Simulation summary

Within LDA, As substituting for Se in a sheet of HgTeSe2 (1 in 24) is found to have a total magnetic moment per cell of 0.987 μ_B and a highest spin moment of any atom of 0.178 μ_B.
The (100) surface of KNaCdSnS4 [I-4] (10.5 Å film) was studied in r2SCAN, where its VBM depth below vacuum equals 6.32 eV.
The (101) surface of HfTaC2 [P4/nmm] (9.0 Å film) was studied in r2SCAN, where its DOS within ~0.2 eV of EF equals 0.201 states/eV per atom.
In2Al3P5 [C2] was studied in PBEsol, where its harmonic mean of the directional hole effective masses equals 0.285 mₑ, its polycrystalline shear modulus in the Voigt-Reuss-Hill approximation equals 39.94 GPa, its aggregate Young's modulus Y (VRH) equals 102.5 GPa, its Poisson's ratio νH in the Hill approximation equals 0.283 and its Vickers hardness (empirical model) equals 6.031 GPa.
Within HSE06, Ga2InP2As [P3m1] is found to have a computed largest gap near EF of 1.462 eV and a computed E_LUMO − E_HOMO of 1.462 eV.
Within PBEsol, a (110) slab of Pb3Se2Te [P2/m] (3.8 Å thick layer) is found to have a conduction band minimum below the vacuum level of 4.00 eV.
Neutral V_W in NbW2TiSe8 [P-6m2] (36 atoms per supercell, pure elements as reference) was studied in rVV10, where its ΔEf equals 4.11 eV.
A (100) slab of Zn3Mg2Te5 [I-4m2] (6.6 Å thick layer) was studied in PBEsol, where its γ_surf equals 0.36 J m-2.